DFT results

- dibismuth trimolybdenum dodecaoxide (C2/c, No. 15): r²SCAN mh* (⊥ bc plane) 0.88 m0, hole effective mass along [010] 2.2 m0, hole eff. mass (c direction) 2.5 m0
- K2AgAl3F12 (R-3m, No. 166): r²SCAN ab-plane hole mass 38 m0
- PuF3 (P63/mmc): r²SCAN hole eff. mass (c direction) 39 m0
- Ba2VO4 (Pnma, No. 62): r2SCAN+U a-axis hole effective mass 15 m0, hole effective mass along [010] 17 m0, hole eff. mass (c direction) 21 m0
- FeTaNbO6 (P42nm): r2SCAN+U hole eff. mass (c direction) 8.1 m0
- LiVF4 (P2_1/c, No. 14): r2SCAN+U hole eff. mass (c direction) 6.4 m0, hole effective mass along [010] 6.7 m0
- Bi6MgO4(AsO4)4 (P-1, No. 2): r²SCAN hole effective mass at 10° from [111] 3.1 m0, hole effective mass at 20° from [1−11] 5.2 m0, hole effective mass at 19° from [10−1] 11 m0
- Li2CdCl4 (Imma, No. 74): r²SCAN hole eff. mass (c direction) 1.4 m0, a-axis hole effective mass 3.5 m0, hole effective mass along [010] 3.7 m0
- SrBi4Fe5O15 (P1, No. 1): r2SCAN+U effective mass of holes at 8° to the a-axis 2.1 m0, effective hole mass along a direction 10 degrees from the crystallographic b axis 4.0 m0, hole mass 8° off the ab-plane normal 7.7 m0
- Rb2SrP2O7 (C2/c, No. 15): r²SCAN effective mass of holes at 3° to the a-axis 3.9 m0, hole effective mass along [010] 4.2 m0
- Cs3CuTeS9 (Cmce, No. 64): r2SCAN+rVV10 a-axis hole effective mass 2.4 m0, hole eff. mass (c direction) 5.3 m0
- Hg(AsF6)F (P21/c): r2SCAN+rVV10 mh* (9° from c) 5.9 m0, hole effective mass along [010] 13 m0, hole effective mass at 9 degrees from the direction perpendicular to the bc plane 23 m0
- Tl3Y2NpTe6 (C2/m, No. 12): r2SCAN+rVV10 hole mass 2° off the ab-plane normal 0.21 m0, hole effective mass along [010] 0.35 m0, effective mass of holes at 2° to the a-axis 0.36 m0
- CsNaHfBr6 (P-31c, No. 163): r2SCAN+rVV10 ab-plane hole mass 16 m0, hole eff. mass (c direction) 41 m0
- ErOCl (R-3m, No. 166): r2SCAN+rVV10 ab-plane hole mass 3.4 m0, hole eff. mass (c direction) 1.7 m0
- Tl5NbS4Cl2 (Amm2): r2SCAN+rVV10 hole eff. mass (c direction) 0.86 m0, hole effective mass along [010] 0.90 m0, a-axis hole effective mass 1.0 m0